* orthorhombic In2Zn16O19 in Immm, #71: r²SCAN magnetic moment per atom 0.00 μ_B/atom
* tetragonal CuW8Si15 in P4mm, #99: r²SCAN magnetic moment per atom 0.00 μ_B/atom
* weberite-type TaY3O7 in C2221, #20: r2SCANh magnetic moment per atom 0.00 μ_B/atom
* trigonal Sn5Sr4As6 in P3m1, #156: r2SCAN+rVV10 magnetic moment per atom 0.00 μ_B/atom
* Pt8Ge5As3S8 in P1: r²SCAN magnetic moment per atom 0.00 μ_B/atom
* triclinic N2H8ThW6S20Br8Cl6 in P-1, #2: HSE06+D3 magnetic moment per atom 0.00 μ_B/atom
* Rh4As3Se5 in R3: r²SCAN magnetic moment per atom 0.00 μ_B/atom
* tetragonal Cu57S8 in P4mm, #99: r2SCAN+rVV10 magnetic moment per atom 0.00 μ_B/atom